Relaxed structures from a DFT study of the recoil ejection of Cl from the surface of initially bare monoclinic ZrO2(-111), then modified (O replaced by 2 Cl: 0.8 per nm²)

They can include metastable forms, forms that only their symmetry keeps from distorting, and reference structures, such as a clean host or a free molecule. Many lattices were held, and may come from another functional. Learned potentials proposed many of the starting structures, and made any amorphous part.

A slab (2 Cl, 71 O and 36 Zr atoms), relaxed in r2SCAN with the first 36 atoms held:
109
Lattice="11.9703 0 0 -4.9808 11.1149 0 0 0 23.6" pbc="T T F"
O 8.003 3.232 2
O 2.352 6.937 2
O -3.298 10.642 2
O 10.682 0.442 2.446
O 5.031 4.147 2.446
O -0.619 7.852 2.446
O 4.436 0.532 2.537
O -1.214 4.237 2.537
O 5.106 7.942 2.537
O 8.232 0.659 2.926
Zr 9.528 2.347 2.899
O 2.582 4.364 2.926
Zr 3.877 6.052 2.899
O -3.069 8.069 2.926
Zr -1.773 9.757 2.899
O 1.8 2.027 3.142
O 8.12 5.732 3.142
O 2.47 9.437 3.142
Zr 3.832 2.599 3.155
Zr -1.819 6.304 3.155
Zr 4.501 10.009 3.155
Zr 6.307 0.128 3.431
Zr 0.589 0.353 3.428
Zr 0.657 3.833 3.431
Zr 6.909 4.058 3.428
Zr 6.976 7.538 3.431
Zr 1.258 7.763 3.428
O 5.876 2.143 3.948
O 0.226 5.848 3.948
O 6.546 9.553 3.948
O -0.562 2.257 4.149
O 5.758 5.962 4.149
O 0.108 9.667 4.149
O 8.593 3.098 4.498
O 2.943 6.803 4.498
O -2.708 10.508 4.498
O 3.775 2.974 5.147
O -1.875 6.676 5.135
O 4.444 10.355 5.144
O 6.698 0.224 5.514
O 1.05 3.919 5.521
O 7.359 7.622 5.523
O 0.252 0.313 5.741
O 6.568 4.024 5.745
O 0.905 7.715 5.744
Zr 5.535 2.082 6.049
Zr -0.095 5.774 6.063
Zr 6.214 9.485 6.052
O 4.249 0.476 6.179
O -1.396 4.17 6.173
Zr -0.272 2.299 6.298
Zr 6.027 6.017 6.342
O 4.929 7.88 6.263
Zr 0.405 9.712 6.308
Zr 8.628 3.591 6.486
Zr 2.942 7.306 6.528
Zr -2.675 11.032 6.525
O 9.74 1.727 6.597
O 4.097 5.436 6.616
O -1.542 9.135 6.645
Zr -2.838 7.552 6.745
Zr 8.442 0.124 6.766
Zr 2.79 3.851 6.796
O 1.786 1.901 7.093
O 8.091 5.591 7.092
O 2.454 9.302 7.07
O 7.303 1.994 7.303
O 1.657 5.692 7.31
O -3.995 9.397 7.3
O 4.568 2.943 7.679
O -1.16 6.567 7.654
O 5.259 10.391 7.662
O -0.243 2.819 8.331
O 0.459 10.33 8.31
O 6.105 6.482 8.456
O 8.937 3.667 8.633
O 3.302 7.359 8.677
O -2.392 11.059 8.668
O 8.12 0.068 8.861
O 2.448 3.78 8.906
O -3.186 7.45 8.866
Zr 7.883 5.459 9.25
O 0.809 7.635 9.261
Zr 1.465 1.85 9.398
Zr 7.704 2.066 9.387
Zr 2.077 9.256 9.421
Zr -3.62 9.467 9.386
Zr 2.057 5.804 9.505
Zr -1.124 7.041 9.627
Zr 5.212 10.747 9.64
O 0.251 0.161 9.714
Zr 4.552 3.311 9.657
O 6.615 3.902 9.685
Zr -1.144 3.568 9.947
Zr 4.972 7.322 9.94
O 6.427 8.902 9.875
Zr -0.519 10.992 9.916
O 5.813 1.55 9.964
O 0.131 5.305 9.969
O 4.114 5.286 10.097
O 9.579 1.695 10.267
O -1.741 9.07 10.258
O 4.018 9.242 10.308
O 3.331 1.753 10.372
O -2.332 5.438 10.35
O 0.367 2.678 10.834
O 0.959 10.034 10.829
Cl 6.796 6.392 11.532
Cl 2.562 7.076 11.691
